Computed values

r²SCAN predicts that Hf2ZrScAl6 (space group C2) has a mean interatomic distance between zirconium and its 13 nearest neighbouring atoms of 3.096 angstrom and a mean interatomic distance between scandium and its 13 nearest neighbouring atoms of 3.098 angstrom.